Calculations on a dilute P impurity in Ta₅B₆ (Cmmm) with DFT (r2SCAN) (remark: it replaces B; with a chemical potential of -0.49 eV for the replaced atom) yield an E_sol relative to the pure solute element of 1.28 eV.
With DFT (r2SCAN), we obtain for the (10-10) surface of Li13Sn5 (P-3m1) (ending in Li4Sn2 over Li5Sn) an E_surf of 0.86 J/m^2.